Simulation summary

formula & system & functional & remark & result \\
\hline
α-cristobalite SiO2(101) at a hydroxyl coverage of 4.9 nm⁻² (one OH per silanol Si) & reaction O-Si(NCO)3* + H2O → O-Si(NCO)2(OH)* + HNCO (co-reactant's ligand exchange; following O-H* + Si(NCO)4 → O-Si(NCO)3* + HNCO; the grafted Si is bonded to one O of the surface), slab area 1.63 nm² per cell & r2SCAN+rVV10 & - & vacuum-aligned highest occupied eigenvalue of the initial slab -7.89 eV; energy of the slab's lowest unoccupied state relative to the vacuum level before reaction -1.54 eV; change in outward dipole moment per cell from the initial surface to the transition state -0.44 e Å \\
SiC (4H polytype, (0001) surface, each top Si singly H-terminated) & etch step (*C)3Si• + CH3Cl(g) → (*C)3SiCl + CH3(g) (the dangling bond taking Cl from CH3Cl), supercell cross-section 0.98 nm² & r2SCAN+rVV10 & on the hexagonally stacked one of this polytype's two terraces & pre-reaction highest occupied energy level of the slab with respect to vacuum -5.37 eV; slab LUMO energy vs. vacuum before the reaction step -3.63 eV; change in outward dipole moment per cell from the initial surface to the transition state 0.29 e Å \\
NH2/NH-terminated β-Si3N4(10-10) (4.5 NH2/nm², 4.5 NH/nm²) & etch step (*N)3SiF + HF(g) → (*N)2SiF2 + *NH (HF breaking the Si-N back bond, with a neighbouring group of the surface as the proton's relay), supercell cross-section 1.32 nm² & r2SCAN+rVV10 & - & pre-reaction highest occupied energy level of the slab with respect to vacuum -5.01 eV; slab LUMO energy vs. vacuum before the reaction step -0.74 eV; Δμ_⊥ per cell (initial surface → adsorbed products, outward positive) -0.03 e Å \\
hydroxylated Al2O3(0001) of the α phase, with 15.3 bridging OH groups per nm² & reaction O-SiHCl2* + H2O → O-SiHCl(OH)* + HCl (co-reactant's ligand exchange; following O-H* + SiHCl3 → O-SiHCl2* + HCl; the grafted Si is bonded to one O of the surface), slab area 1.37 nm² per cell & r2SCAN+rVV10 & - & vacuum-aligned highest occupied eigenvalue of the initial slab -6.31 eV; energy of the slab's lowest unoccupied state relative to the vacuum level before reaction -0.97 eV; vacuum-referenced highest occupied level of the reacted slab once any volatile product has desorbed -6.41 eV; E_LUMO of the reacted slab vs. vacuum (any gas-phase product removed) -1.08 eV \\
fluorinated monoclinic ZrO2(001), with 7.5 bridging F per nm² & etch step *ZrF2 + HCl(g) → *ZrF2-Cl + H (on 1 O) (HCl splitting its H-Cl bond), supercell cross-section 1.07 nm² & r2SCAN+rVV10 & - & pre-reaction highest occupied energy level of the slab with respect to vacuum -8.13 eV; slab LUMO energy vs. vacuum before the reaction step -3.71 eV; Δμ_⊥ per cell (initial surface → adsorbed products, outward positive) -0.16 e Å \\
dimerized Si(100)-(2×1) with one terminal Si-H bond per dimer atom & etch step (*Si)2(*SiH)Si• + SF4(g) → (*Si)2(*SiH)SiF + SF3(g) (the dangling bond taking F from SF4), supercell cross-section 1.18 nm² & r2SCAN+rVV10 & a structure isn't fully relaxed; its k-points omit Γ, so the gap may be too wide & vacuum-referenced energy of the slab's highest occupied state after reaction and desorption of any volatile product -5.44 eV; slab LUMO energy vs. vacuum after reaction, with any gas-phase product removed -3.78 eV \\
fluorinated β-Ga2O3(010) (2.9 nm⁻² terminal F, 8.7 nm⁻² bridging F) & etch step HCl(g) → Cl (on 1 Ga) + H (on 1 O) (HCl splitting its H-Cl bond, starting over Ga and O), supercell cross-section 1.37 nm² & r2SCAN+rVV10 & the surface is metastable, as it has a lower form & pre-reaction highest occupied energy level of the slab with respect to vacuum -8.95 eV; slab LUMO energy vs. vacuum before the reaction step -5.68 eV; change in outward dipole moment per cell from the initial surface to the transition state 0.07 e Å \\
(100)-oriented Si0.5Ge0.5 with a 2×1 surface whose dimer atoms each carry one H & etch step (*Ge)(*Si)(*SiH)Ge(OH) + H2O(g) + H2O(g) → (*Ge)(*SiH)Ge(OH)2 + *SiH + H2O(g) (H2O breaking the Ge-Si back bond, with a second H2O as the proton's relay), at the reacting Ge, whose initial neighbours O, Si, Si and Ge sit at 1.81, 2.40, 2.48 and 2.45 Å, with cleavage of the 2.40 Å bond, lateral cell area 1.22 nm² & r2SCAN+rVV10 & its k-points omit Γ, so the gap may be too wide; one random arrangement of the alloy & pre-reaction highest occupied energy level of the slab with respect to vacuum -5.05 eV; slab LUMO energy vs. vacuum before the reaction step -3.40 eV; vacuum-referenced energy of the slab's highest occupied state after reaction and desorption of any volatile product -5.16 eV \\
hydroxylated m-HfO2(-111) with 2.3 terminal and 2.3 bridging OH per nm² & reaction O-H* + SiH3Me → O-SiH2Me* + H2 (first ligand exchange), slab area 1.31 nm² per cell & r2SCAN+rVV10 & - & vacuum-aligned highest occupied eigenvalue of the initial slab -7.02 eV; energy of the slab's lowest unoccupied state relative to the vacuum level before reaction -2.18 eV; vacuum-referenced highest occupied level of the reacted slab once any volatile product has desorbed -6.77 eV; E_LUMO of the reacted slab vs. vacuum (any gas-phase product removed) -2.12 eV \\
Ge(100)-(2×1), with one F on each dimer atom & etch step (*Ge)GeF3 + F2(g) → *GeF + GeF4(g) (F2 breaking the last Ge-Ge back bond; once the site has reacted with 2 F2), 1.28 nm² cell & r2SCAN+rVV10 & its k-points omit Γ, so the gap may be too wide; may include the relief of strain in an etched pit & vacuum-referenced energy of the slab's highest occupied state after reaction and desorption of any volatile product -7.35 eV; slab LUMO energy vs. vacuum after reaction, with any gas-phase product removed -5.92 eV \\
adsorbate-free rutile GeO2(110) & etch step *OH + *OH → *O + H2O(g) (H2O forming from OH and a neighbouring OH; once the site has reacted with 2 HF), supercell cross-section 1.07 nm² & r2SCAN+rVV10 & sensitive to the slab's thickness; the initial surface may have a lower form & pre-reaction highest occupied energy level of the slab with respect to vacuum -8.17 eV; slab LUMO energy vs. vacuum before the reaction step -5.83 eV \\
MgO(111) with a hydroxylated surface of 13.1 bridging OH/nm² & etch step *Mg + *OH + HI(g) → *Mg-I + H2O(g) (HI turning OH into H2O), supercell cross-section 0.91 nm² & r2SCAN+rVV10 & - & pre-reaction highest occupied energy level of the slab with respect to vacuum -3.82 eV; slab LUMO energy vs. vacuum before the reaction step -0.60 eV; vacuum-referenced energy of the slab's highest occupied state after reaction and desorption of any volatile product -5.73 eV; slab LUMO energy vs. vacuum after reaction, with any gas-phase product removed -2.55 eV \\